Q: What does HSE12 give for Hf incorporated on the Nb sublattice ($\mathrm{Hf_{Nb}}$) in barium iron niobate (Ba$_2$FeNbO$_6$) in P4/mmm (1 in 4) (remark: not the ground state)?
A: The largest spin moment on one atom is 4.164 μB.

Q: What does r²SCAN+D3(BJ)-ATM give for a sheet of MgMoF6 in C2/m (2 layers)?
A: The largest spin moment on one atom is 1.263 μB.

Task: estimate the HISS result for a (11$\bar{2}$0) slab of KLiRhF$_6$ in P312 (7.8 Å film).
Answer: largest spin moment on one atom 0.722 μB

Task: estimate the r²SCAN+SOC result for KGdTe2 in R-3m (remark: doubtful).
Answer: largest spin moment on one atom 6.747 μB and largest orbital moment on one atom, in size 0.008 μB

Q: What does HSE06 give for KGdPdO$_3$ in C2/m?
A: The largest spin moment on one atom is 6.924 μB.

Task: estimate the r²SCAN result for a (11$\bar{2}$0) slab of La$_2$CoAlO$_6$ in R$\bar{3}$ (5.4 Å film).
Answer: largest spin moment on one atom 2.905 μB

Task: estimate the LDA+U result for a (11$\bar{2}$0) slab of BaMnWO$_6$ in P312 (7.6 Å film).
Answer: largest spin moment on one atom 2.820 μB

Q: What does HSE06 give for a sheet of Ca2MnI6 in R-3 (1 layer)?
A: The largest spin moment on one atom is 4.554 μB.

Q: What does PBE0-1/3 give for a neutral Te antisite on the Cd site ($\mathrm{Te_{Cd}}$) in CdHg$_3$Se$_3$Te in R3m (32-atom cell)?
A: The largest spin moment on one atom is 0.001 μB.

Task: estimate the TASK result for trigonal K$_3$ErV$_2$O$_8$.
Answer: largest spin moment on one atom 2.871 μB

Q: What does LDA+U+SOC give for GdH$_2$O$_2$Cl in P2$_1$/m (remark: doubtful)?
A: The largest spin moment on one atom is 6.817 μB and the largest orbital moment on one atom, in size is 0.013 μB.

Task: estimate the r²SCAN result for the Fe_La^{0} defect in FeLa2O6Sn in No. 148 (40-atom supercell) (remark: not the ground state; doubtful: the run may have ended in a false, metastable or unconverged electronic or spin state).
Answer: largest spin moment on one atom 3.674 μB